Calculated properties

[r2SCAN+rVV10] vacuum-separated ZrO2 (010) slab containing 6 cation planes and constructed from the non-centrosymmetric orthorhombic structure (space group Pca2_1), polar axis c, 2×1 cell, bare, doped with 2 La for Zr and 1 O vacancy per 54 Å² cell, dopants in the middle layers (remark: not checked against measurements; the doped film is only metastable): average bond-vector distortion on doping, cation layer 1 from the surface, two-face average = 0.08 angstrom, average bond-vector distortion on doping, cation layer 2 from the surface, two-face average = 0.25 angstrom, average bond-vector distortion on doping, cation layer 3 from the surface, two-face average = 0.38 angstrom
[PBEsol on HSE06 geometries] zircon-type HfSiO4, La-Si pair (LaHf–SiHf), charge -2, spin 1/2, about C1 symmetry, nucleus: La with 8 O at 2.29 to 2.46 Å, part of the defect, 3.29 Å from the atom with the most spin (remark: the isotropic part lacks core polarization): ¹³⁹La isotropic hyperfine coupling constant = 8.40 MHz, axial component T of the ¹³⁹La A-tensor (A∥ = a_iso + 2T) = 0.99 MHz
[r2SCAN-D4/SMD//B3LYP-D4] combined attack of H3PO4 and H3O⁺ on a SiF3-OSi(OH)3 cluster representing SiO2 with Si–O bond rupture in aqueous medium, 3 further explicit waters, etchant at 1 mol/L, its parts already together, an alternative to the lowest path found, associative path (remark: this method missed its lab check): ΔG‡(25 °C, largest rise from reactants or any earlier minimum) = 54.7 kJ mol⁻¹
[r2SCAN+rVV10] Nb_3 cluster on 1L-MoTe2, lowest heaped or upright form (remark: the heaped form may be barely stable, or a saddle): d_min(Nb-Nb) in the cluster = 2.29 angstrom, shortest distance to a surface Te atom = 2.74 angstrom, cluster net charge from Bader analysis = 0.93 e, total Hirshfeld spin moment of the cluster = 0.0 Bohr magnetons, E_adh (vs. isolated cluster at its as-adsorbed geometry, positive if bound) = 3.03 eV
[PBEsol on HSE06 geometries] GaN, Rh at an interstitial site (Rh_i), charge +1, spin 1, about C3v symmetry, nucleus: N with 4 Ga at 1.94 to 2.05 Å and 1 Rh at 2.42 Å, 2.42 Å from the atom with the most spin, mean of 3 alike: ¹⁴N Fermi contact hyperfine constant = 19.9 MHz, ¹⁴N anisotropic hyperfine constant b (A∥ = a + 2b) = 2.46 MHz, ¹⁴N nuclear quadrupole coupling constant = -0.59 MHz, spin-up minus spin-down electron count in the atom's Voronoi cell = 0.102 electrons
[binary-encounter-Bethe (BEB) theory on G0W0 levels//ωB97X-D3(BJ)] gaseous SiMe2Br2, name: dibromodimethylsilane (remark: not checked against measurements): total electron ionization cross section at 12 eV = 0.704 Å², total electron ionization cross section at 15 eV = 3.08 Å², total electron ionization cross section at 20 eV = 7.62 Å², total electron ionization cross section at 30 eV = 13.4 Å², total electron ionization cross section at 50 eV = 17.5 Å², total electron ionization cross section at 70 eV = 17.9 Å²
[LAK on r2SCAN geometries] amorphous In-Ga mixed oxide with a molar In-to-Ga ratio of 2:1, Ga atom (neighbours O at 1.87, 1.91, 1.96 and 2.24 Å; H at 1.64 Å; nearest metal Ga at 2.81 Å; 1.64 Å from the defect) at an O vacancy holding one H (charge +1; as H on metal; the missing O was bonded to 2 In and 2 Ga; nearest metals Ga at 1.8 Å, In at 2.2 Å, Ga at 2.3 Å, In at 2.4 Å and Ga at 3.4 Å) (remark: such values missed their lab check; a learned potential made the glass; the structure isn't a minimum in HSE06; the sign means little, as η is near 1): C_Q (e²qQ/h) of ⁷¹Ga = 18.9 MHz, asymmetry parameter of the nuclear quadrupole interaction = 0.94
[RPBE//rev-vdW-DF2] the reaction SiH3CH3* → SiH2CH3* + H* on Si-terminated tetragonal MoSi2(112) precovered with 3.6 (Cp) per nm², 1.65 nm² cell (remark: not checked against measurements; the layer rearranges into a higher form than its reference, and a lower one may exist; the search may have missed a lower arrangement of the layer): ΔE_rxn (species adsorbed separately) = 0.63 eV
[r2SCAN molecular dynamics] W(110), with half a layer of O in threefold hollows (2×1), recoil ejection of W from the surface, kick along the outward normal to the W atom, which has 10 W-W and 2 W-O bonds to the surface and lies 1.14 Å below the highest atom, 1.13 nm² cell at 0 K (remark: not checked against measurements; the free atom's calculated spin isn't the real one's): estimated outward translational energy of the desorbed W atom after a recoil of 14.23 eV = 0.29 eV, estimated outward translational energy of the desorbed W atom after a recoil of 15.04 eV = 1.02 eV, estimated outward translational energy of the desorbed W atom after a recoil of 16.23 eV = 2.07 eV
[PBEsol ΔSCF on r2SCAN+rVV10 geometries] bare Si0.5Ge0.5(100) slab with surface dimers buckled in a p(2 × 2) pattern, F atom (in F3Si; bonded to Si; one of 3 alike) of reacted SiF4 (split into F3Si (on Ge) and F (on Si)), coverage 0.82 per nm² (remark: not checked against measurements; one random arrangement of the alloy; other products may be lower): F 1s binding energy shift relative to F bonded to Si in gas-phase SiF4 = -2.97 eV
[r2SCAN+rVV10//rev-vdW-DF2] conversion 2 VF5 (solid) → V2F10 (gas), chain structure, space group Pnma, 8 formula units per primitive cell (remark: the same calculation in rev-vdW-DF2 missed its lab check on differences between like compounds): Δ_subH at 298 K = 79.3 kJ mol⁻¹
[r2SCAN+rVV10] tetragonal SnO in P4/nmm, litharge structure, in tension along [001], other stresses relaxed: minimum phonon frequency over q-points commensurate with a small supercell at a tensile strain of 11.2% (excluding acoustic modes at Γ, imaginary given as negative) = 1.27 THz
[r2SCAN+rVV10] Ge(100)-(2×1), with one SH and one H on each dimer, and every SH on the same side of the row, etch step (*Ge)2(*GeH)Ge(SH) + H2O(g) + H2O(g) → (*Ge)(*GeH)Ge(OH)(SH) + *GeH + H2O(g) (H2O breaking the Ge-Ge back bond, with a second H2O as the proton's relay), at a site where one Ge atom starts bonded to S at 2.26, Ge at 2.45, Ge at 2.46, Ge at 2.50 Å, 1.28 nm² cell (remark: not checked against measurements; a better way to the gas may need less): desorption energy of the volatile product = 0.56 eV
[DFT-r2SCAN] NiAl in Pm-3m, in shear on (112) along [11-1], other stresses relaxed (remark: past the first instability in r2SCAN): strain perpendicular to the slip plane at a shear strain of 35% = 5.0 %
[HSE06 on r2SCAN geometries] amorphous phase of In-Ga-Zn-O with 4:2:3 cation stoichiometry, Zn atom (neighbours O at 1.91, 1.97, 1.99 and 2.00 Å; nearest metal Ga at 2.97 Å; 3.87 Å from the defect) at an O vacancy holding one H (charge 0; as H on metal; the missing O was bonded to 1 In, 1 Ga and 1 Zn; nearest metals Ga at 2.1 Å, Zn at 2.2 Å, In at 2.5 Å, Zn at 3.0 Å and Zn at 3.5 Å) (remark: a learned potential made the glass; it may ionize in a larger cell; this form is never the stable one in HSE06): site-projected s spin magnetisation (PAW sphere) = 0.003 electrons, p-orbital spin population in the atom's PAW sphere = 0.004 electrons, on-site d spin population (PAW sphere) = 0.002 electrons
[r2SCAN+rVV10] diamond(100)-(2×1), with one H on each dimer atom, etch step (*C)2(*CH)CH + HCl(g) → (*C)2CHCl + *CH2 (HCl breaking the C-C dimer bond), 1.01 nm² cell (remark: the saddle covers only a later part of the step): C-Cl distance at the transition state (a bond that the reaction forms) = 2.64 Å, C-H distance at the transition state (a bond that the reaction forms) = 1.10 Å, scissile Cl–H bond length in the transition structure = 2.24 angstrom, TS bond distance of the C–C bond cleaved in the reaction = 2.62 angstrom
[DFT (LDA)] Mg-doped monoclinic Hf0.25Zr0.75O2 (P21/c) with Mg on 3.12% of cation sites and charge-compensating vacancies on 1.56% of O sites, stress-free, one quasi-random Zr24Hf7MgO63 cell (remark: not checked against measurements): shortest cell edge in the pseudocubic setting = 5.082 angstrom, intermediate pseudocubic lattice constant = 5.161 angstrom, max(a_pc, b_pc, c_pc) = 5.236 angstrom
[DFT-r2SCAN] beryllium interstitial in amorphous W39Si23N38, relaxed from the largest voids, mean over sites (remark: not checked against measurements; a learned potential made the glass; the glass settled further at some sites): solution energy referenced to bulk Be = -0.77 eV
[r2SCAN+rVV10] rock salt GaN with Zn on 12.5% of the cation sites and W on 4.17% of the cation sites, stress-free, one quasi-random Ga40Zn6W2N48 cell (remark: not checked against measurements): a = 4.240 angstrom
[DD-PBE0 on HSE06 geometries] orthorhombic HfO2 in Pca2_1, Si-Y pair (SiHf–YHf), charge 0, spin 1/2, about C1 symmetry, nucleus: Hf with 7 O at 2.08 to 2.34 Å, 3.38 Å from the atom with the most spin (remark: a lower, rearranged state exists; the electron may be partly the host's own; the isotropic part lacks core polarization): A_iso(¹⁷⁷Hf) = -10.9 MHz, axial part (A∥ − A_iso)/2 of the ¹⁷⁷Hf hyperfine tensor = 0.36 MHz
[HSE06 on r2SCAN+rVV10 geometries] Mo-site-doped 2H-MoTe2 (P63/mmc) with an atomic ratio Ta/(Mo + Ta) of 4.17% (5.4×10²⁰ cm⁻³), bulk layered crystal, periodic array of neutral dopants, at the undoped r2SCAN+rVV10 lattice, no spin-orbit coupling (remark: this method missed its lab check; the sampled k-points may miss some valleys): hole effective mass from the plasma frequency = 1.20 mₑ, unscreened free-carrier plasma energy = 0.788 eV
[ωB97M-V/C-PCM//B3LYP-D4] the aqueous reaction S(O)2(OH)(OOH) + SiH2(OH)(GeH3) → H2SO4 + SiH2(OH)(OGeH3), undissociated molecules at 1 mol/L in pure water, no explicit solvent (remark: checked against only a few measurements): Gibbs free energy change for the reaction at 25 °C = -479.9 kJ mol⁻¹
[HSE06 on r2SCAN geometries] amorphous Ga-Zn mixed oxide with a molar Ga-to-Zn ratio of 1:1, Ga atom (bonded to 4 O; 3.19 Å from the defect) at interstitial H (charge -1; as H on metal; nearest metals Ga at 1.6 Å, Zn at 1.7 Å, Zn at 2.7 Å, Ga at 2.7 Å and Ga at 3.2 Å) (remark: such values missed their lab check; a learned potential made the glass; usually not the lowest form at this charge; includes a lasting rearrangement of the glass): C_Q (e²qQ/h) of ⁷¹Ga = 14.5 MHz
[CCSD(T)//ωB97X-D3(BJ)] gas-phase electron-impact dissociative ionization e + RhCl(CO)3 → RhCl(CO)2⁺ + CO + 2e (remark: not checked against measurements): 0 K thermochemical limit for the reaction = 10.75 eV
[DD-PBE0 on HSE06 geometries] beta-Ga2O3, C-Cl pair (CO–ClO), charge 0, spin 1/2, on the O site with 3 Ga at a mean 1.91 Å and the O site with 4 Ga at a mean 2.01 Å, about Cs symmetry, nucleus: Ga with 5 O at 1.91 to 2.09 Å and 1 C at 2.19 Å, 2.19 Å from the atom with the most spin (remark: this charge is never the stable one; the isotropic part lacks core polarization): isotropic hyperfine parameter a(⁶⁹Ga) = 365 MHz, b(⁶⁹Ga) (axial hf term, A∥ = a + 2b) = 35.2 MHz
[optB88-vdW//rev-vdW-DF2] *MoO2Br2 → *MoO2Br + *Br on Mo(321) predosed with boron to 16.2 atoms nm⁻², 1.11 nm² cell (remark: the same calculation in rev-vdW-DF2 missed its lab check on clean surfaces' barriers; it may split as it lands; the search may have missed a lower arrangement of the layer): E_TS − E_IS, with the adsorbed reactant as initial state = 0.38 eV
[DD-PBE0 on HSE06 geometries] alpha-Al2O3 in R-3c, C-F pair (CAl–FO), charge +3, spin 1/2, about C1 symmetry, nucleus: Al with 5 O at 1.80 to 1.92 Å, 1.9 Å from the atom with the most spin (remark: the isotropic part lacks core polarization): ²⁷Al isotropic hyperfine coupling constant = -18.4 MHz, ²⁷Al anisotropic hyperfine constant b (A∥ = a + 2b) = 1.11 MHz
[ωB97X-D3(BJ)] gas-phase ligand exchange Si(CH3)3(N(CH3)2) + GeH4 → SiH(CH3)3 + GeH3N(CH3)2: molar reaction entropy Δ_rS at T = 298 K and p = 1 bar = 19.0 J/(mol K), vibrational zero-point term in Δ_rH = 3.2 kJ mol⁻¹
[r2SCAN ΔSCF on r2SCAN+rVV10 geometries] bare Pd(111), Ti atom (in C6H18N3Ti; bonded to 3 N, and to 3 Pd of the surface) of the adsorbed product of the step Ti(NMe2)4 → Ti(NMe2)3* + NMe2*, coverage 0.95 per nm² (remark: its lab check passed, but had no case like this; its calibration, in a metal, may not carry over; the product may have lower forms; less sure for a transition metal in a compound): Ti 2p3/2 binding energy (referenced to the Fermi level, calibrated to one measured line) = 455.06 eV
[rev-vdW-DF2//r2SCAN+rVV10] Hf(NEtMe)4 adsorbed on a free monolayer of WS2, coverage 0.72 per nm², intact (remark: not checked against measurements): adsorption energy, defined as E(adsorbate/surface) − E(surface) − E(free adsorbate) = -0.78 eV
[HSE06 on r2SCAN geometries] amorphous In-Zn mixed oxide with a molar In-to-Zn ratio of 1:2, Zn atom (bonded to 4 O; 3.86 Å from the defect) at an O vacancy (charge 0; the missing O was bonded to 3 Zn; nearest metals Zn at 1.5 Å, Zn at 1.7 Å, Zn at 1.7 Å, Zn at 2.9 Å and Zn at 3.2 Å) (remark: such values missed their lab check; a learned potential made the glass): ⁶⁷Zn C_Q = 16.0 MHz
[r2SCAN+rVV10] hydroxylated α-cristobalite SiO2(101) (single silanols, 4.9 OH/nm²), I atom (in I2Sb; bonded to Sb; one of 2 alike) of the adsorbed product of the step O-H* + SbI3 → O-SbI2* + HI, coverage 0.61 per nm² (remark: the product may have lower forms): bonded I–Sb distance = 2.74 angstrom, z coordinate relative to the highest non-hydrogen atom of the slab without adsorbate = 2.2 angstrom